[r2SCAN ΔSCF] amorphous In-Ga-Zn oxide (In:Ga:Zn = 4:2:3), Zn atom (neighbours O at 1.92, 1.99 and 2.00 Å; H at 1.58 Å; nearest metal In at 3.02 Å; 1.58 Å from the defect) at an O vacancy with one H 3.7 Å away (charge -1; as H on metal; the missing O was bonded to 1 In, 1 Ga and 2 Zn; the metals nearest to the vacant site are Zn at 1.6 Å, In at 2.0 Å, In at 2.2 Å, Zn at 2.3 Å and Ga at 3.0 Å) (remark: not checked against measurements; a learned potential made the glass; it may ionize in a larger cell; metals trap two of the electrons, and in HSE06 such forms are almost never as stable as charge +1; without the cell's charged background, about 0.2 eV higher per unit of positive charge): core-electron binding energy shift ΔCEBE of Zn 2p from the Zn mean in the defect-free film = -0.08 eV
[HSE06 ΔSCF on r2SCAN geometries] non-crystalline In-Zn oxide of metal composition In:Zn = 5:1, In atom (neighbours O at 2.10, 2.11, 2.20 and 2.21 Å; H at 1.83 Å; nearest metal Zn at 3.18 Å; 1.83 Å from the defect) at two interstitial H from a split H2 (charge 0; as one H on metal and a hydroxyl; the metals nearest to either H are In at 1.8 Å, Zn at 2.3 Å, Zn at 2.4 Å, In at 2.8 Å and In at 2.8 Å) (remark: not checked against measurements; a learned potential made the glass): core-electron binding energy shift ΔCEBE of In 3d from the In mean in the defect-free film = -0.40 eV
[PBEsol ΔSCF on HSE06 geometries] interface model of monoclinic HfO₂(001) on a-SiO₂, O atom (bonded to 4 Hf at 2.08 to 2.22 Å; 2.6 Å from the defect's centre; 2.4 Å into the monoclinic HfO2 from the interface) at an O vacancy (charge -2; 3.4 Å into the monoclinic HfO2 from the interface) in a stack (remark: atoms' shifts narrowly missed their lab check; one small model of the interface): O 1s core-electron binding energy (CEBE) minus its mean inside the monoclinic HfO₂ without the defect = 0.01 eV, frozen-orbital (initial-state) contribution to the O 1s BE shift relative to the mean line of the defect-free monoclinic HfO₂ interior = 0.00 eV, final-state relaxation contribution to the O 1s BE shift relative to the average for atoms inside pristine monoclinic HfO₂ = 0.01 eV
[harmonic transition-state theory on rev-vdW-DF2] SiH₂N(CH₃)₂(a) → SiHN(CH₃)₂(a) + H(a) on Ti₅Si₃(0001)-Si/Ti (remark: this method missed its lab check on barriers; the program warned about an electronic state): log10 of the forward rate coefficient in s⁻¹ at 200 °C = 8.8, log10 of the forward rate coefficient in s⁻¹ at 300 °C = 9.5, log10 of the forward rate coefficient in s⁻¹ at 400 °C = 10.0, common logarithm of the rate constant of the back reaction in s⁻¹ per site, at 300 °C and unit coverages = 3.0
[CCSD(T)//ωB97X-D3(BJ)] gas-phase reaction SiCl₂(C4H8O) → SiCl₂ + C4H8O, thf: tetrahydrofuran (remark: not checked against measurements): BDE at 0 K = 0.82 eV
[harmonic transition-state theory on optB88-vdW//rev-vdW-DF2] TaF₅* → TaF₄* + F* on Cl-precovered, Si-terminated TaSi₂(10-12) (7.9 Cl/nm²), slab area 1.53 × 10⁻¹⁴ cm² per cell (remark: the same calculation in rev-vdW-DF2 missed its lab check on clean surfaces' barriers; the surface itself rearranges; counts from the reactant's rearranged layer; the top may be too high, as its layer is in a higher form than the reactant's; may include a further rebuilding of the surface; may be too fast, as any rise to the separated fragments isn't counted): log10(reaction probability per collision from the gas) at 300 °C, site blocking by the layer ignored = -15.6
[r2SCAN+rVV10] anatase TiO2 with 1 B for Ti and 1 interstitial H in 16 formula units, lowest arrangement found, stress-free, space group P1, the ideal anatase cell's axes a ≤ b (remark: not checked against measurements): cell length a = 3.768 Å, b lattice parameter = 3.780 Å, lattice parameter c = 9.515 Å, unit-cell volume per formula unit (V/Z) = 33.88 Å^3, max(abs(α − 90°), abs(β − 90°), abs(γ − 90°)) = 0.8 °
[r2SCAN+rVV10] a free-standing (01-11) film of 6 cation layers cut from hexagonal (P-3m1) La2O3, indexed on a 3.9 × 3.9 × 6.1 Å cell, 2×1 cell, with 3 HF taken up on each face per 55 Å² cell (remark: not checked against measurements; sensitive to the arrangement of H; the k-mesh can miss a band edge): χ (bulk CBM, two-surface average) = 1.50 eV
[r2SCAN+rVV10] CoCp2 adsorbed on bare Al(111), coverage 0.91 per nm², intact: adsorption-induced deformation energy of the surface = 0.00 eV, E_def(adsorbate) = 0.02 eV, interaction energy of the deformed adsorbate and surface = -0.74 eV, dispersion component of the adsorption energy from the nonlocal correlation functional = -0.37 eV
[HSE06 on r2SCAN geometries] Si(111), with one H on each top Si atom, then modified (added HCl: 3.5 per nm²), recoil ejection of H from the surface, kick along the outward normal to the H atom, which has 1 H-Si bond to the surface and lies 0.20 Å below the highest atom, 1.15 nm² cell at 0 K (remark: the same calculation in r2SCAN missed its lab check on differences between elements' cohesive energies): rigid dissociation energy for loss of neutral H (no atoms relaxed) = 3.81 eV
[r2SCAN meta-GGA] gallium oxide (R-3c), corundum-type, [0001] tensile loading, remaining stresses kept at zero (remark: this method missed its lab check; in r2SCAN an instability sets in before the peak): ideal tensile strength (first maximum of the true stress) = 49.3 GPa, ideal strength to Young's modulus ratio = 0.155
[r2SCAN with semicore states] amorphous In-Zn oxide (In:Zn = 1:1), O atom (bonded to 3 In at 2.08 to 2.16 Å), defect-free, quenched sample 7 (remark: such values missed their lab check; a learned potential made the glass): nuclear quadrupole coupling constant C_Q of ¹⁷O = 4.24 MHz
[PBEsol ΔSCF on r2SCAN+rVV10 geometries] amorphous InGaZnO₄ bearing 6.9 OH groups per square nanometer, C atom (in C6H17HfN2O; bonded to 2 H, N and C; C-N 1.46 Å, C-C 1.53 Å) of the adsorbed product of the step O-Hf(NEtMe)3* + H2O → O-Hf(NEtMe)2(OH)* + HNEtMe (earlier: Hf(NEtMe)4 binds at O-H and loses NEtMe as HNEtMe), surface coverage 0.86 nm⁻² (remark: its lab check passed, but had no case like this; one small patch, and a learned potential made the glass; the surface is metastable, as it has a lower form; the product may have lower forms): C 1s core ionization energy (relative to the vacuum level of the surface with no adsorbate, calibrated using one experimental peak) = 289.76 eV
[r2SCAN+rVV10] Si(001) 2x1 (rest of the surface covered with H), reaction Br* + H* → HBr(g) (recombinative desorption) at facing atoms of two dimer rows (Si-Br and Ge-H), simulation box cross-sectional area: 2.36 nm2: zero-point vibrational energy correction to the reaction energy with the products separated = -0.07 eV
[binary-encounter-Bethe (BEB) theory on G0W0 levels//ωB97X-D3(BJ)] gaseous Ir(EtCp)(CO)2, name: dicarbonyl(ethylcyclopentadienyl)iridium (remark: not checked against measurements): rate coefficient for ionization by electron impact (Maxwell–Boltzmann distribution, k_BT_e = 2 eV) = 1.3e-15 m³/s, rate coefficient for ionization by electron impact (Maxwell–Boltzmann distribution, k_BT_e = 3 eV) = 8.2e-15 m³/s, rate coefficient for ionization by electron impact (Maxwell–Boltzmann distribution, k_BT_e = 5 eV) = 4.5e-14 m³/s, rate coefficient for ionization by electron impact (Maxwell–Boltzmann distribution, k_BT_e = 10 eV) = 2.2e-13 m³/s
[r2SCAN+rVV10 on r2SCAN geometries] extra iron atom in organosilicate glass (SiCOH) in which every Si bears one methyl group, defect charge 0, energetically preferred site of each cell, arithmetic mean over cells (remark: not checked against measurements; the glass is a bond-switching model): dissolution energy relative to bulk Fe = 3.29 eV, dissolution energy with respect to a free Fe atom = -1.60 eV
[r2SCAN meta-GGA] non-crystalline In-Zn oxide of metal composition In:Zn = 1:2, O atom (bonded to 4 Zn; 3.46 Å from the defect) at an O vacancy (charge 0; the missing O was bonded to 2 In and 2 Zn; nearest metals In at 1.7 Å, Zn at 2.1 Å, Zn at 2.4 Å, In at 2.6 Å and Zn at 3.2 Å) (remark: not checked against measurements; a learned potential made the glass; it may ionize in a larger cell; with the core hole its sign may differ): initial-state O 1s binding energy relative to the average for oxygen in the defect-free film = -0.15 eV, initial-state contribution to the O 1s binding energy shift, referenced to the same atom with no defect present = 0.03 eV
[RPBE ΔSCF on r2SCAN+rVV10 geometries] uncovered (0001) face of ruthenium, O atom (bonded to C and Hf, and to Ru of the surface; one of 3 alike) of intact adsorbed Hf(OiPr)4, surface coverage 0.63 nm⁻² (remark: not checked against measurements): core-level O 1s binding-energy shift (relative to O bonded to C and Hf in gaseous Hf(OiPr)4, after adding the adsorbate-free surface's work function) = -0.48 eV
[rev-vdW-DF2] SiH₃ adsorbed on the (211) face of iridium with an existing adlayer of 1.6 acac/nm², 1.82 nm² cell, acac: acetylacetonate (remark: a bond is so stretched that an adsorbate may be little more than its pieces; the layer rearranges into a higher form than its reference, and a lower one may exist; an adsorbed state may be short-lived; the layer has a lower arrangement that the search missed; the search may have missed a lower arrangement of the layer): net charge of the adsorbed species by Bader analysis = 0.55 e, adsorbate-induced work function change = -0.16 eV, maximum harmonic vibrational wavenumber of the adsorbate = 2120 cm⁻¹
[ωB97X-D3(BJ)] reactant complex of the gas-phase ligand exchange SiH(N(CH3)2)3 + Al(CH3)3 → SiH(CH3)(N(CH3)2)2 + Al(N(CH3)2)(CH3)2, spin multiplicity 1: distance between the Si and N atoms whose bond is broken in the reaction = 1.81 Å, Mayer bond order of the reaction's scissile Si–N bond = 0.86, distance between the Al and C atoms whose bond is broken in the reaction = 1.98 Å, Mayer bond order of the reaction's scissile Al–C bond = 1.02, r_Si–C (bond formed during the reaction) = 3.33 Å, Mayer bond order of the Si–C bond formed in the reaction = 0.07
[HSE06 ΔSCF on r2SCAN geometries] non-crystalline Ga-Zn oxide of metal composition Ga:Zn = 1:2, O atom (neighbours Ga at 1.83 Å (which has 4 O), Zn at 1.88 Å (4 O), Zn at 1.92 Å (4 O); 3.75 Å from the defect) at an O vacancy (charge +2; the missing O was bonded to 1 Ga and 2 Zn; nearest metals Zn at 2.4 Å, Ga at 2.4 Å, Zn at 3.0 Å, Zn at 3.2 Å and Zn at 3.5 Å) (remark: not checked against measurements; a learned potential made the glass; without the cell's charged background, about 0.2 eV higher per unit of positive charge): core-electron binding energy shift ΔCEBE of O 1s from the O mean in the defect-free film = -0.52 eV
[DD-r2SCAN] C (Fd-3m), vacancy of C next to a vacancy of C, net spin 1 μB at charge -1 and 0 μB at charge -2 (remark: the spin is unsure; may be a broken-symmetry spin state; such values missed their lab check): E(q = -1, R_eq of q = -2) − E(q = -1, R_eq of q = -1) = 0.10 eV, dimensionless Huang–Rhys coupling constant S for the defect relaxing in charge state -1 from its charge -2 geometry = 1.2, effective phonon energy ħΩ in charge state -1, along the -1/-2 configuration coordinate = 84 meV, E(q = -2, R_eq of q = -1) − E(q = -2, R_eq of q = -2) = 0.09 eV, dimensionless Huang–Rhys coupling constant S for the defect relaxing in charge state -2 from its charge -1 geometry = 1.1, effective phonon energy ħΩ in charge state -2, along the -1/-2 configuration coordinate = 81 meV
[rev-vdW-DF2//r2SCAN+rVV10] fluorinated rutile SnO2(110), with 9.3 F per nm², reaction Sn* + 4 F* + 2 HBr(g) → Sn vacancy + SnF2Br2(g) + 2 HF(g) at a top Sn atom (originally bonded to 5 O and 1 F), 1.29 nm² cell (remark: r2SCAN+rVV10 missed its lab check on which materials etch; sensitive to the slab's thickness): ΔE_rxn per atom removed (overall reaction) = 3.52 eV
[harmonic transition-state theory on optB88-vdW//rev-vdW-DF2] elementary step SiH₂I₂* → SiH₂I* + I* on NbSi₂(10-12) (Si termination) with CH₃ pre-adsorbed at 7.8 per nm², slab area 1.53 × 10⁻¹⁴ cm² per cell (remark: the same calculation in rev-vdW-DF2 missed its lab check on clean surfaces' barriers; the surface itself rearranges; an adsorbed state may be short-lived; the saddle has no imaginary mode on a rigid slab; the layer rearranges into a higher form than its reference, and a lower one may exist; may include a further rebuilding of the surface; an earlier saddle may be higher): common logarithm of the rate constant of the back reaction in s⁻¹ per site, at 300 °C and unit coverages = -0.7